Simulation summary

Compound; Space group; Case; Method; Result; expt.
PtTeSe; P21/m; -; r2SCAN+D4; bulk modulus B 45 GPa; -
La3CuSi2(001) slab; Pnma; -; r2SCAN+rVV10; E_vac − EF 3.21 eV; -
Ca3GeN3; R-3; -; DFT-r2SCAN; "CB to CB+1 separation ΔE at the CBM k-point 2.29 eV; minimum energy spacing between the highest and second-highest valence bands near the band edge 0.90 eV; hole effective mass in the lightest direction 0.70 m_e; maximum eigenvalue of the hole effective-mass tensor 3.35 m_e; depth of the highest opposite-spin valence state below the valence band maximum 0.00 eV; separation ΔE between the top valence band and the next lower band at the hole band edge 1.09 eV"; -
Zr6N; P-3m1; (01-12) surface; DFT-r2SCAN; surface energy per unit area 1.85 J/m2; -
BaNi2Al3; P6/mmm; (11-21) surface, no spin; DFT-r2SCAN; E_vac − EF 1.94 eV; -
Ni2N; P4/mmm; -; DFT-r2SCAN; "elastic shear modulus 85 GPa; Young's modulus 229 GPa"; -
Zr2Ti3Ge4(20-1) slab; P21/c; -; DFT-r2SCAN; E_vac − EF 4.03 eV; -
HoBiTe3; R3m; neutral Te vacancy, Te-rich; r2SCAN+rVV10; energy of formation 2.11 eV; -
RuCd3In8Sn4As16; I-4m2; -; DFT-HSE06; calculated VBM–CBM gap 0.00 eV; -
zinc-blende GaAs; F-43m; -; DFT-HSE06; calculated VBM–CBM gap 1.44 eV; band gap 1.43 eV (bulk)
Zr2Ti2N3; C2/m; (31-1) surface; DFT-r2SCAN; r2SCAN-calculated adsorption energy E_ads for CO -2.412 eV; -
AgCuIn2Te2Se2; C2; -; r2SCAN+rVV10; "elastic shear modulus 17 GPa; Young's modulus 46 GPa"; -
RaSrAuSi3; Fmmm; -; DFT-r2SCAN; "ρ 6.36 g/cm³; energy relative to competing phases 28 meV/atom; energy of cohesion 4.03 eV per atom; total density of states (TDOS) at EF 0.15 per eV per atom"; -
Ca7PbNb16O32; Cm; -; r2SCANh; cell volume per atom 12.6 Å3/atom; -
Al4As3N; P-43m; -; DFT-r2SCAN; bulk modulus B 94 GPa; -
MgTe(110) slab; F-43m; -; r2SCAN+rVV10; "semilocal ionisation potential IP = E_vac − EV 6.12 eV; χ (semilocal DFT) 3.02 eV"; -